## silicon calcium oxynitride glass (Si₀.₅₁Ca₀.₄₉O₀.₉₈₉N₀.₃₄₇)
r2SCAN+rVV10 results
remark: a learned potential made the glass
harmonic heat capacity (500 K): 0.893 J/(g K)
harmonic heat capacity (600 K): 0.937 J/(g K)

## amorphous As13Se56Te31
r2SCAN+rVV10 results
remark: a learned potential made the glass
harmonic heat capacity (500 K): 0.263 J/(g K)
harmonic heat capacity (600 K): 0.264 J/(g K)

## SiBNH glass (atomic ratio Si:B:N:H = 30:15:40:15, 2.541 g/cc)
r2SCAN+rVV10 results
remark: a learned potential made the glass
harmonic heat capacity (100 K): 0.190 J/(g K)
harmonic heat capacity (150 K): 0.354 J/(g K)
harmonic heat capacity (200 K): 0.513 J/(g K)
harmonic heat capacity (250 K): 0.657 J/(g K)
harmonic heat capacity (300 K): 0.784 J/(g K)
harmonic heat capacity (400 K): 0.981 J/(g K)

## Ge–Te–Se–S glass (22 at.% Ge, 5 at.% Te, 66 at.% Se and 7 at.% S)
r2SCAN+rVV10 results
remark: a learned potential made the glass
harmonic heat capacity (500 K): 0.318 J/(g K)
harmonic heat capacity (600 K): 0.320 J/(g K)

## SiYOx glass (Si:Y = 85:15)
r2SCAN+rVV10 results
remark: a learned potential made the glass
harmonic heat capacity (100 K): 0.245 J/(g K)
harmonic heat capacity (150 K): 0.380 J/(g K)
harmonic heat capacity (200 K): 0.492 J/(g K)
harmonic heat capacity (250 K): 0.585 J/(g K)
harmonic heat capacity (300 K): 0.662 J/(g K)
harmonic heat capacity (400 K): 0.778 J/(g K)

## Ga–Sb–Te glass (26 at.% Ga, 20 at.% Sb and 54 at.% Te)
r2SCAN+rVV10 results
remark: a learned potential made the glass
harmonic heat capacity (100 K): 0.177 J/(g K)
harmonic heat capacity (150 K): 0.200 J/(g K)
harmonic heat capacity (200 K): 0.209 J/(g K)
harmonic heat capacity (250 K): 0.214 J/(g K)
harmonic heat capacity (300 K): 0.217 J/(g K)
harmonic heat capacity (400 K): 0.220 J/(g K)

## Al₀.₃₉Hf₀.₃₇Zr₀.₂₄Ox glass
r2SCAN+rVV10 results
remark: a learned potential made the glass
harmonic heat capacity (500 K): 0.480 J/(g K)
harmonic heat capacity (600 K): 0.500 J/(g K)

## lanthanum aluminum oxide glass (Al/(La+Al) = 0.1)
r2SCAN+rVV10 results
remark: a learned potential made the glass
harmonic heat capacity (100 K): 0.179 J/(g K)
harmonic heat capacity (150 K): 0.249 J/(g K)
harmonic heat capacity (200 K): 0.296 J/(g K)
harmonic heat capacity (250 K): 0.326 J/(g K)
harmonic heat capacity (300 K): 0.347 J/(g K)
harmonic heat capacity (400 K): 0.371 J/(g K)

## amorphous Hf51La49 oxide
r2SCAN+rVV10 results
remark: a learned potential made the glass
harmonic heat capacity (500 K): 0.336 J/(g K)
harmonic heat capacity (600 K): 0.345 J/(g K)

## Si₀.₆₁B₀.₂₈Al₀.₁₁Ox glass
r2SCAN+rVV10 results
remark: a learned potential made the glass; the cells have voids
harmonic heat capacity (500 K): 1.03 J/(g K)
harmonic heat capacity (600 K): 1.10 J/(g K)

## aluminum hafnium oxynitride glass (Al₀.₇₃Hf₀.₂₇O₀.₇₀₂N₀.₆₂₂)
r2SCAN+rVV10 results
remark: a learned potential made the glass
harmonic heat capacity (500 K): 0.559 J/(g K)
harmonic heat capacity (600 K): 0.586 J/(g K)

## Si–S glass (24 at.% Si and 76 at.% S)
r2SCAN+rVV10 results
remark: a learned potential made the glass
harmonic heat capacity (100 K): 0.348 J/(g K)
harmonic heat capacity (150 K): 0.468 J/(g K)
harmonic heat capacity (200 K): 0.557 J/(g K)
harmonic heat capacity (250 K): 0.619 J/(g K)
harmonic heat capacity (300 K): 0.663 J/(g K)
harmonic heat capacity (400 K): 0.715 J/(g K)